Computed values

Within HISS, CaPt3B [P-31m] is found to have a DOS near EF (about ±0.4 eV) of 0.202 states/eV per atom. VNi12Ga3 [P4/mmm] was studied in LDA, where its DOS near EF (about ±0.4 eV) equals 0.937 states/eV per atom, its maximum site-projected spin moment equals 0.000 μB and its spin polarization P close to the Fermi level equals -8.54 %.